Calculated properties

Formula & Space group & System & Functional & Remark & Result \\
\hline
Ta(CH$_{3}$O)$_{2}$(NH$_{2}$)* on the N-terminated ε-TaN(10$\bar{1}$1) surface & - & - & RPBE//rev-vdW-DF2 & the same calculation in rev-vdW-DF2 missed its lab check & formation energy w.r.t. Ta(s) + CH$_{4}$(g) + H$_{2}$O(g) + NH$_{3}$(g) + H$_{2}$(g) -0.77 eV \\
ordered In$_{0.25}$Al$_{0.75}$P & No. 215 & Cr incorporated on the In sublattice (CrIn), ordered phase of the alloy & HSE & this method missed its lab check on levels & ZPL (h⁺ capture at q = -1) 1.24 eV; lattice relaxation energy for hole capture by the -1 charge state 0.22 eV; ⟨ħω⟩ (h⁺ capture, initial q = -1) 39 meV; Huang–Rhys factor S (lower bound, hole capture, q = -1) 5.5; classical activation barrier to radiationless hole capture at a centre of charge -1 1.21 eV; emission peak energy for radiative hole capture in charge state -1 1.02 eV \\
a-InGaZnO (In:Ga:Zn = 1:4:1) & - & In atom (with a share of the trapped electrons; neighbours O at 2.14, 2.23, 2.42 and 2.47 Å; nearest metal Zn at 2.71 Å; 4.24 Å from the defect) at interstitial H (charge -1; as a hydroxyl; nearest metals Ga at 2.4 Å, Zn at 2.5 Å, Ga at 2.8 Å, In at 2.8 Å and Zn at 3.0 Å) & LAK on r2SCAN geometries & such values missed their lab check, which had only other elements; a learned potential made the glass; metals trap two of the electrons, and in HSE06 such forms are almost never as stable as charge +1 & ¹¹⁵In quadrupolar coupling constant C_Q -366 MHz; electric field gradient asymmetry parameter 0.37 \\
polar orthorhombic HfO$_{2}$ (space group Pca2_1) with 6.25% of the cations replaced by Ba and 12.5% by Nb & - & fully relaxed, one Hf$_{26}$Nb$_{4}$Ba$_{2}$O$_{64}$ SQS, uniform shift-across (SA) switching path through Pbcm, O passing through the cation planes & GGA-PBEsol & the same calculation in r2SCAN+rVV10 missed its lab check; real films switch at far lower fields & intrinsic coercive field from the maximum slope of the switching path, forward 14.5 MV/cm; intrinsic coercive field from the maximum slope of the switching path, backward 15.3 MV/cm \\